Task: estimate the r²SCAN+rVV10 result for monoclinic Sr2B2O5(100) deposited on scheelite-type CaZnF4(101).
Answer: W_sep 1.40 J/m2, shortest distance across the interface 2.32 Å and potential step due to the interface dipole -0.21 eV

Task: estimate the r²SCAN result for crystalline MoTaC2 on amorphous Al2O3 (remark: a learned potential made the glass).
Answer: metal work function after separation from the dielectric 3.934 eV and unrelaxed W_sep 1.114 J/m2

Q: What does r²SCAN+rVV10 give for F-43m CdTe(110) on I4/mmm Sr3Ti2O7(001)?
A: The W_sep is 0.40 J/m2, the shortest distance across the interface is 2.20 Å and the potential step due to the interface dipole is 2.15 eV.

Task: estimate the HSE06 + spin-orbit coupling result for the ZnxCd1−xSe (x = 0.875)–ZnS1−xTex (x = 0.5625) heterointerface, coherently strained to (001)-oriented Zn0.875Cd0.125Se.
Answer: conduction band step from Zn0.875Cd0.125Se to ZnS0.4375Te0.5625 0.465 eV, valence band step from ZnS0.4375Te0.5625 to Zn0.875Cd0.125Se -0.601 eV, calculated Eg(Zn0.875Cd0.125Se) 2.141 eV and calculated Eg(ZnS0.4375Te0.5625) 2.005 eV

Q: What does dielectric-dependent PBE0 give for a-Al0.7Ta0.3O1.8 on a Si substrate (remark: a learned potential made the glass; this method failed its lab check)?
A: The calculated dielectric film band gap (Eg) is 6.644 eV.

Q: What does r²SCAN+rVV10 with HSE06 band edges give for cubic ZnS(110) on a columbite CaNb2O6(010) substrate?
A: The valence band step from CaNb2O6 to ZnS is 2.35 eV and the conduction band step from CaNb2O6 to ZnS is 0.47 eV.

Task: estimate the r²SCAN+rVV10 result for tetragonal MoSi2(001) deposited on monoclinic InTaO4(010) (remark: this method failed a lab check: work of separation).
Answer: W_sep 1.98 J/m2

Q: What does r²SCAN+rVV10 with HSE06 band edges give for half-Heusler LiAlSi(110) on a tetragonal HfO2(100) substrate?
A: The valence band step from HfO2 to LiAlSi is 4.47 eV and the conduction band step from HfO2 to LiAlSi is -1.37 eV.

Task: estimate the r²SCAN+rVV10 with HSE06 band edges result for rhombohedral CaGa2As2(11-20) on a tetragonal AlInAs2(100) [zincblende (110)] substrate.
Answer: valence band step from AlInAs2 to CaGa2As2 1.33 eV and conduction band step from AlInAs2 to CaGa2As2 0.33 eV

Task: estimate the r²SCAN+rVV10 result for TiSi2(111) (Fddd) deposited on cubic InSb(110) (remark: this method failed a lab check: work of separation).
Answer: W_sep 0.86 J/m2

Task: estimate the r²SCAN+rVV10 result for the InTaO4(−111) (wolframite type)–Pt(111) interface.
Answer: metal–substrate distance 1.83 Å

Q: What does r²SCAN+rVV10 give for cubic CoAl(100) deposited on rhombohedral Ni3Se2(10-11)?
A: The W_sep is 3.27 J/m2, the shortest distance across the interface is 2.19 Å and the work function of CoAl minus that of Ni3Se2 is -0.26 eV.

Task: estimate the r²SCAN+rVV10 result for P42/mnm IrO2(100) on Pna21 ZnSiN2(010) (remark: this method failed a lab check: work of separation).
Answer: W_sep 2.35 J/m2

Q: What does r²SCAN give for an YIn3/AlGaAs2(110) stack?
A: The γ_int is 0.53 J/m2.

Q: What does r²SCAN+rVV10 give for B2 PrMg(111) deposited on rhombohedral Bi2Se3(0001) (remark: this method failed a lab check: work of separation)?
A: The W_sep is 2.95 J/m2.

Task: estimate the r²SCAN with HSE06's opening result for amorphous SiO2/largely crystalline HfO2 with an oxide layer of 75% Pb and 25% Ce (remark: a learned potential made the glass).
Answer: calculated Eg(slab) 2.640 eV

Q: What does r²SCAN+rVV10 give for tetragonal CuInSe2(101) deposited on monoclinic InTaO4(010)?
A: The W_sep is 0.68 J/m2, the shortest distance across the interface is 2.14 Å and the potential step due to the interface dipole is 0.84 eV.

Task: estimate the r²SCAN result for a ZrSi2/Cd2SeTe(110) stack.
Answer: γ_int 0.32 J/m2

Q: What does r²SCAN give for a TiB2/GaN(10-10) stack?
A: The γ_int is 2.16 J/m2.

Task: estimate the r²SCAN+rVV10 result for orthorhombic YAlO3(001) deposited on orthorhombic Au2O3(010).
Answer: W_sep 2.50 J/m2, shortest distance across the interface 1.99 Å and potential step due to the interface dipole -0.27 eV

Q: What does r²SCAN+rVV10 with HSE06 band edges give for the LiCl(001) (rock salt type)–Hf(0001) interface?
A: The n-type Schottky barrier is 3.11 eV.

Q: What does r²SCAN+rVV10 give for perovskite KMgH3(100) deposited on TiO2(112) (I41/amd)?
A: The W_sep is 0.99 J/m2, the shortest distance across the interface is 1.81 Å and the potential step due to the interface dipole is -1.83 eV.

Q: What does r²SCAN+rVV10 give for the NbSe3 bilayer?
A: The normal traction–separation stiffness is 76.3 GPa/nm, the in-plane interlayer spring constant per unit area (k∥) is 17.2 GPa/nm and the interlayer gap d_gap (nucleus to nucleus) is 3.137 Å.

Q: What does r²SCAN+rVV10 give for tetragonal Ga2AsP(100) [zincblende (110)] deposited on SiO2(100) (P41212)?
A: The shortest distance across the interface is 1.66 Å.

Task: estimate the r²SCAN+rVV10 result for Ag(001) on Ta-ended Ta2N(10−11) (ε-Fe2N structure).
Answer: W_sep 3.05 J/m2, effective work of adhesion min(W_sep, 2γ_metal) 2.59 J/m2, contact angle θ 0 ° and metal–substrate distance 1.51 Å

Task: estimate the r²SCAN+rVV10 with HSE06 band edges result for rhombohedral NaErS2(10-14) on an orthorhombic SiS2(010) substrate (remark: 4f levels left out).
Answer: valence band step from SiS2 to NaErS2 1.58 eV and conduction band step from SiS2 to NaErS2 0.84 eV

Q: What does r²SCAN give for the crystalline Ta3NbC4–a-HfO2 interface, interfacial oxygen 7 nm⁻² (remark: a learned potential made the glass; this method failed its lab check)?
A: The effective work function is 3.988 eV.

Task: estimate the r²SCAN+rVV10 with HSE06 band edges result for orthorhombic SrZnO2(100) on a monoclinic AlGa3N4(010) [wurtzite (11-20)] substrate.
Answer: valence band step from AlGa3N4 to SrZnO2 -0.38 eV and conduction band step from AlGa3N4 to SrZnO2 -0.26 eV

Task: estimate the r²SCAN with hybrid band edges result for a-Sm0.8Nb0.2O1.7 on a GaN substrate (remark: a learned potential made the glass; this method failed a lab check: barrier for electrons; 4f levels left out).
Answer: conduction band offset (CBO, barrier for electrons) 1.048 eV

Task: estimate the r²SCAN with HSE06 band edges result for the Ti3Ga–a-Al2O3 interface (remark: a learned potential made the glass; doubtful).
Answer: p-type Schottky barrier 4.628 eV

Task: estimate the r²SCAN+rVV10 result for hexagonal La10Si8O3(10-10) deposited on monoclinic ZnV2O6(10-1) (remark: this method failed a lab check: work of separation).
Answer: W_sep 2.44 J/m2

Q: What does r²SCAN+rVV10 give for hexagonal TaSi2(0001) deposited on trigonal CaMg2Sb2(0001) (remark: this method failed a lab check: work of separation)?
A: The W_sep is 1.69 J/m2.